Computed values

We ran PBE on W3ReS8 (P-6m2) (at 0.5 GPa) and found that its N(E) within ~0.4 eV of EF is 0.248 states/eV per atom and its highest spin magnetic moment among all atomic sites is 0.004 Bohr magnetons.
We ran WC on HfZr2N3 (P-3m1) (+2.4% uniaxial strain along [11-20], other dimensions held) and found that its N(E) within ~0.4 eV of EF is 0.328 states/eV per atom.
We ran LDA on B3N2P (P3m1) and found that its N(E) within ~0.4 eV of EF is 0.056 states/eV per atom.
When TaW3S2Se6 (Pm) is calculated with LDA, the N(E) within ~0.4 eV of EF is 0.246 states/eV per atom.
When Hg2GeSe4 (Aem2) is calculated with r2SCAN, the N(E) within ~0.4 eV of EF is 0.072 states/eV per atom.
We ran PBE on PtNiGe (Pm) (-1.6% biaxial strain in the (010) plane) and found that its N(E) within ~0.4 eV of EF is 0.318 states/eV per atom, its E_strain is 2.350 meV/atom and its average of the two in-plane principal stresses (tension taken as positive) is -1.683 GPa.
When NiCdO4 (Imma) is calculated with PBEsol, the N(E) within ~0.4 eV of EF is 0.299 states/eV per atom.
When InCuSe (Pma2) is calculated with LDA, the N(E) within ~0.4 eV of EF is 0.269 states/eV per atom.
When Ir5Ni3Ge4 (Pmm2) (at 4 GPa) is calculated with PBEsol, the N(E) within ~0.4 eV of EF is 0.568 states/eV per atom.
When A-site-ordered spinel CuGaCr4S8 is calculated with vdW-DF-cx (remark: doubtful), the N(E) within ~0.4 eV of EF is 0.122 states/eV per atom and the spin polarization P close to the Fermi level is 39.10 %.
We ran r2SCAN on HfCoNiSi2 (F222) (I-4m2 order) and found that its N(E) within ~0.4 eV of EF is 0.412 states/eV per atom, its spin polarization P close to the Fermi level is 4.51 % and its highest spin magnetic moment among all atomic sites is 0.839 Bohr magnetons.
We ran PBEsol on Sn (Imma) and found that its N(E) within ~0.4 eV of EF is 0.480 states/eV per atom.
We ran PBE on TaNb3S8 (P2/m) (+0.75% biaxial strain in the (001) plane) and found that its N(E) within ~0.4 eV of EF is 0.564 states/eV per atom, its E_strain is 1.163 meV/atom and its average of the two in-plane principal stresses (tension taken as positive) is 1.236 GPa.
We ran r2SCAN on NbW3S7Se (Pm) and found that its N(E) within ~0.4 eV of EF is 0.220 states/eV per atom.
When Ti3VSi8 (C222) is calculated with optB86b-vdW, the N(E) within ~0.4 eV of EF is 0.329 states/eV per atom.
We ran LAK on ordered Ta0.375Nb0.625N (Imm2) (+1.2% uniaxial strain along [001]) and found that its N(E) within ~0.4 eV of EF is 0.157 states/eV per atom.